Crystal & Symmetry & Case & observed & Method & Remark & Result \\
\hline
AlCu(10-10) surface & R-3m, No. 166 & 4.0 Å thick layer & - & PBE & - & work function 4.4 eV \\
Cu$_2$NI(100) surface & C2, No. 5 & 9.4 Å thick layer & - & PBEsol & doubtful: the average over energy may be far from the value at the Fermi level itself, and can even change the other way & DOS within ~0.2 eV of E$_F$ 0.364 states/eV per atom \\
Ge$_4$SSe$_2$Te & Pm, No. 6 & I$_{Se}$ defect (site 1 of 2), 1 in every 8 substituted & - & rVV10 & - & cell length a 4.610 angstrom; b-axis length 3.966 angstrom; c 11.36 angstrom; doped-site bond distance d$_{avg}$, averaged over the 3 nearest neighbours 3.063 angstrom; per-atom volume change ΔV/V$_0$ 1.143 % \\
MnO & R-3m, No. 166 & - & ordered moment 4.7 μB (NaCl type, rhombohedrally distorted, for Mn) & LDA & - & highest spin magnetic moment among all atomic sites 4.592 Bohr magnetons \\
WSeTe & - & Se$_{Te}$[0] defect in a sheet, with +1.2% equibiaxial in-plane strain applied to a 36-atom cell & - & HSE06@PBE & - & computed largest gap near E$_F$ 1.853 eV; computed energy gap between occupied and unoccupied states 1.853 eV \\
hexagonal CsCdBr$_3$ & - & - & a = 7.68, c = 6.73 Å (RbNiCl3 type, X-ray diffraction) & PBEsol & - & cell length a 7.620 angstrom; c 6.704 angstrom \\
VNiSi(110) surface & F-43m, No. 216 & 7.8 Å thick layer & - & PBE & - & work function 4.8 eV \\
MoVS$_2$Te$_2$ & P-6m2, No. 187 & In$_{Mo}$ defect, 1 in every 4 substituted & - & PBE+D3(BJ) & - & cell length a 3.389 angstrom; c 12.54 angstrom; doped-site bond distance d$_{avg}$, averaged over the 6 nearest neighbours 2.599 angstrom; per-atom volume change ΔV/V$_0$ 3.684 % \\
MnSTe & Pca21 & (100) surface, 5.9 Å film & - & PBE & - & work function 4.6 eV \\
LaYPd$_5$Zn$_5$ & P3m1, No. 156 & Zn$_{Pd}$[0] defect (next to 3 La, 3 Pd and 6 Zn), cell size N$_{atoms}$ = 36 & - & PBEsol & - & average nearest-neighbor outward relaxation at the defect site -0.007 angstrom; maximum host-atom displacement Δr$_{max}$ 0.072 angstrom \\
AuBr & P42/ncm & sheet, 1 layer & - & LDA & - & valence band maximum below the vacuum level 5.5 eV \\
C54-TiSi$_2$(001) surface & - & 10.6 Å thick layer & - & AM05 & - & DOS within ~0.2 eV of E$_F$ 0.554 states/eV per atom \\